crystal, symmetry, system, theory, remark, result
Sn2Si5C6Ge, #8, -, HSE06 hybrid DFT, -, density of electronic states g(E) within roughly 0.4 eV on either side of the Fermi level 0.083 states/eV per atom
C49 ZrSi2, -, -, r2SCAN meta-GGA, -, density of electronic states g(E) within roughly 0.4 eV on either side of the Fermi level 0.255 states/eV per atom
PtMo12Ge3, #47, "Va_Ge^× center (site 2 of 2), supercell size: 32 atoms", optB88-vdW, -, density of electronic states g(E) within roughly 0.4 eV on either side of the Fermi level 0.606 states/eV per atom
La5Ge2Sb, Fmmm, "neutral Ge interstitial, 32-atom cell", GGA-PBEsol, -, density of electronic states g(E) within roughly 0.4 eV on either side of the Fermi level 0.982 states/eV per atom
Ni3IrB2, #12, -, r2SCAN meta-GGA, -, density of electronic states g(E) within roughly 0.4 eV on either side of the Fermi level 0.546 states/eV per atom
Zn2Ag10Ba, #2, -, r2SCAN+SOC, -, density of electronic states g(E) within roughly 0.4 eV on either side of the Fermi level 0.316 states/eV per atom
NbSe2, #194, "Re_Nb center (site 1 of 2), sublattice concentration 1/12", HISS, doubtful: a reported test of magnetic order or of stability may not show what is said of it, density of electronic states g(E) within roughly 0.4 eV on either side of the Fermi level 0.447 states/eV per atom
Ti4HfC2N3, #160, "P_C center (next to 6 Ti), sublattice concentration 1/8", r2SCAN+SOC, -, density of electronic states g(E) within roughly 0.4 eV on either side of the Fermi level 0.336 states/eV per atom
Hf2GeAs3, P-4m2, -, LAK, -, density of electronic states g(E) within roughly 0.4 eV on either side of the Fermi level 0.288 states/eV per atom
SnZnTi2, #123, "Va_Ti^× center, supercell size: 32 atoms", optPBE-vdW, -, density of electronic states g(E) within roughly 0.4 eV on either side of the Fermi level 0.853 states/eV per atom
Y5As3, #162, "Pb_As center, sublattice concentration 1/18", HSE06 hybrid DFT, -, density of electronic states g(E) within roughly 0.4 eV on either side of the Fermi level 0.572 states/eV per atom
LaIrAl6, P4/mmm, -, OFR2, -, density of electronic states g(E) within roughly 0.4 eV on either side of the Fermi level 0.328 states/eV per atom
Al3IrTi2, #194, "Ru_Ir center, sublattice concentration 1/6", r2SCAN meta-GGA, -, density of electronic states g(E) within roughly 0.4 eV on either side of the Fermi level 0.624 states/eV per atom; spin polarization near the Fermi level 15.68 %; total magnetization of the cell 13.54 Bohr magnetons; largest single-site spin moment (m_max) 1.002 Bohr magnetons
CaNiSb2, P4/nmm, -, HSE06 hybrid DFT, -, density of electronic states g(E) within roughly 0.4 eV on either side of the Fermi level 0.422 states/eV per atom
Al3CuAuNiZr3, #143, "B_i^× center, supercell size: 27 atoms", r2SCAN+SOC, -, density of electronic states g(E) within roughly 0.4 eV on either side of the Fermi level 0.472 states/eV per atom
Mo2TiWSe8, #8, -, HSE06+D3(BJ), -, density of electronic states g(E) within roughly 0.4 eV on either side of the Fermi level 0.197 states/eV per atom
Ni8PtFe3, #10, "Fe_Ni^× center (site 4 of 5), supercell size: 24 atoms", HSE06 hybrid DFT, -, density of electronic states g(E) within roughly 0.4 eV on either side of the Fermi level 0.208 states/eV per atom; spin polarization near the Fermi level -9.86 %; total magnetization of the cell 36.03 Bohr magnetons; largest single-site spin moment (m_max) 3.517 Bohr magnetons
AlTi2N MAX phase, -, "Bi_Ti center, sublattice concentration 1/16", HSE06 hybrid DFT, -, density of electronic states g(E) within roughly 0.4 eV on either side of the Fermi level 0.339 states/eV per atom
Ca3LaPt8, Cm, "Y substituting for Ca (next to 4 Ca and 12 Pt), 1 in 9", HISS, -, density of electronic states g(E) within roughly 0.4 eV on either side of the Fermi level 0.486 states/eV per atom
Pt3Al, P4/mbm, "Rh substituting for Pt (site 3 of 3), 1 in 24", r2SCAN meta-GGA, -, density of electronic states g(E) within roughly 0.4 eV on either side of the Fermi level 0.543 states/eV per atom
Nb14WZn, P4/mmm, "neutral H interstitial, 32-atom cell", vdW-DF3-opt1, -, density of electronic states g(E) within roughly 0.4 eV on either side of the Fermi level 1.018 states/eV per atom
Fe2Y5, #15, -, r2SCAN meta-GGA, -, density of electronic states g(E) within roughly 0.4 eV on either side of the Fermi level 1.025 states/eV per atom
SrMg3Cu8, P3m1, "Ni substituting for Cu (next to 6 Cu, 3 Mg and 3 Sr), 1 in 24", GGA-PBEsol, -, density of electronic states g(E) within roughly 0.4 eV on either side of the Fermi level 0.370 states/eV per atom
Cu4AgCo, #99, -, GGA-PBEsol, -, density of electronic states g(E) within roughly 0.4 eV on either side of the Fermi level 0.620 states/eV per atom; spin polarization near the Fermi level -50.70 %; largest single-site spin moment (m_max) 1.576 Bohr magnetons
Ga2ZnPt2, #164, "Ag_Pt center, 8.33% Ag doping", MS-PBEl, -, density of electronic states g(E) within roughly 0.4 eV on either side of the Fermi level 0.287 states/eV per atom
Cu6AlLi, #123, -, GGA-PBEsol, -, density of electronic states g(E) within roughly 0.4 eV on either side of the Fermi level 0.296 states/eV per atom; alloy formation enthalpy from the Pm-3m parent compounds LiCu3 and AlCu3 -13.96 meV atom⁻¹
SnHf2Se4Te2, #156, "Zr_Hf center (next to 3 Se and 3 Te), sublattice concentration 1/8", HSE06+D3(BJ), -, density of electronic states g(E) within roughly 0.4 eV on either side of the Fermi level 0.117 states/eV per atom
ordered W0.5Mo0.5Si, #99, "W_Si^× center (next to 2 Mo, 8 Si and 4 W), supercell size: 32 atoms", r2SCAN meta-GGA, -, density of electronic states g(E) within roughly 0.4 eV on either side of the Fermi level 0.362 states/eV per atom
Ga8Ag3Y3, #12, -, AM05, -, density of electronic states g(E) within roughly 0.4 eV on either side of the Fermi level 0.289 states/eV per atom
In3Rh2La3, #157, "In_Rh^× center, supercell size: 24 atoms", GGA-PBEsol, -, density of electronic states g(E) within roughly 0.4 eV on either side of the Fermi level 0.700 states/eV per atom
auricupride (Cu3Au), -, -, DFT-LDA, -, density of electronic states g(E) within roughly 0.4 eV on either side of the Fermi level 0.291 states/eV per atom
HfScAs, #129, -, HSE06 hybrid DFT, -, density of electronic states g(E) within roughly 0.4 eV on either side of the Fermi level 0.542 states/eV per atom